Computed values

With DFT (PBEsol), we obtain for Sc2InAlN4 (space group P4mm) a formation enthalpy of -1.3 eV/atom.

With HSE06 hybrid DFT, we obtain for CdHg3Se3Te (space group Cm, No. 8) a formation enthalpy of -0.4 eV/atom.

With r2SCAN meta-GGA, we obtain for ordered InI0.5Br0.5 (space group C2/m, No. 12) (remark: doubtful: it includes the strain energy of another functional's geometry) a formation enthalpy of -0.7 eV/atom.

Calculations on Hf3BN2 (space group Immm, No. 71) with HSE06 hybrid DFT yield a formation enthalpy of -1.5 eV/atom.

With DFT (PBEsol), we obtain for CsMgAuSe2 (space group P2/c, No. 13) (remark: doubtful: it relaxed to a cell whose proportions differ from the given one's by over 8%) a formation enthalpy of -1.0 eV/atom.

Calculations on SrGe2Bi (space group P4/mmm, No. 123) with PET-MAD-S 1.6 (machine-learned potential) yield a formation enthalpy of -0.2 eV/atom.

Calculations on Hf2ZrS4Se2 (space group Cm, No. 8) with vdW-DF3-opt1 yield a formation enthalpy of -1.6 eV/atom.

Calculations on Ca3Sc4O9 (space group R-3) with MACE-MPA-0 (machine-learned potential) yield a formation enthalpy of -3.4 eV/atom.

Calculations on LuAsTe (space group P4/nmm) with MACE-MPA-0 (machine-learned potential) yield a formation enthalpy of -1.1 eV/atom.

With SCAN, we obtain for HfInSe (space group P4/nmm) a formation enthalpy of -0.7 eV/atom.

With RPA@r2SCAN, we obtain for Hf2NiAg (space group Fm-3m, No. 225) a formation enthalpy of 0.0 eV/atom.

Calculations on ordered CdS0.5Se0.5 (space group Pmc2_1, No. 26) with r2SCAN meta-GGA yield a formation enthalpy of -0.8 eV/atom.

With PET-OMAD-S (machine-learned potential), we obtain for AuAlS2 (space group R-3m, No. 166) a formation enthalpy of -0.7 eV/atom.

With r2SCAN meta-GGA, we obtain for GaB3N3P (space group R3m) a formation enthalpy of -0.5 eV/atom.

Calculations on Sn4CdPbS2Te4 (space group Cm, No. 8) with DFT (PBEsol) yield a formation enthalpy of -0.3 eV/atom.

With r2SCAN-L, we obtain for ZnLaSn (space group P4/nmm, No. 129) (remark: doubtful: it includes the strain energy of another functional's geometry) a formation enthalpy of -0.6 eV/atom.

Calculations on CaIrN (space group P4_2/mmc, No. 131) with HSE06 hybrid DFT (remark: doubtful: it relaxed to a cell whose proportions differ from the given one's by over 8%) yield a formation enthalpy of -0.6 eV/atom.

Calculations on LiBeAs (space group P63mc) with DFT (PBEsol) yield a formation enthalpy of -0.5 eV/atom.

With DFT (PBEsol), we obtain for TaHf4VC3 (space group P3m1, No. 156) a formation enthalpy of -0.6 eV/atom.

With SCAN, we obtain for TiCuAl2 (space group P4/mmm, No. 123) (remark: doubtful: it includes the strain energy of another functional's geometry) a formation enthalpy of -0.4 eV/atom.

Calculations on AlRhF6 (space group R-3) with DFT (PBEsol) yield a formation enthalpy of -2.5 eV/atom.

Calculations on Ca2AgCd (space group P4/mmm, No. 123) with DFT-LDA yield a formation enthalpy of -0.3 eV/atom.

With DFT-LDA, we obtain for LuScGa4S8 (space group C2/m, No. 12) (remark: doubtful: it includes the strain energy of another functional's geometry) a formation enthalpy of -1.1 eV/atom.

With DFT (PBEsol), we obtain for Mo3As (space group Pm-3n, No. 223) a formation enthalpy of -0.1 eV/atom.

Calculations on SrTiPt (space group P4/nmm) with SevenNet-l3i5 (machine-learned potential) yield a formation enthalpy of -0.7 eV/atom.

Calculations on CdHgZn2Se4 (space group P3m1, No. 156) with r2SCAN meta-GGA yield a formation enthalpy of -0.6 eV/atom.

Calculations on HgSiF6 (space group R-3, No. 148) with vdW-DF2 yield a formation enthalpy of -2.6 eV/atom.

Calculations on CoPt3Si8 (space group Pm-3m, No. 221) with r2SCAN meta-GGA yield a formation enthalpy of -0.4 eV/atom.

Calculations on ZrAsSe (space group Immm, No. 71) with HSE06 hybrid DFT yield a formation enthalpy of -1.3 eV/atom.

With rSCAN, we obtain for Pd2Au7 (space group P-31m, No. 162) (remark: doubtful: it includes the strain energy of another functional's geometry) a formation enthalpy of -0.1 eV/atom.

With RPA@PBEsol, we obtain for Ni3Cu2Pt (space group C2/m, No. 12) (remark: doubtful: it includes the strain energy of another functional's geometry) a formation enthalpy of 0.0 eV/atom.

With HSE06 hybrid DFT, we obtain for Al3N2As (space group P6_3mc, No. 186) (remark: doubtful: it includes the strain energy of another functional's geometry) a formation enthalpy of -0.8 eV/atom.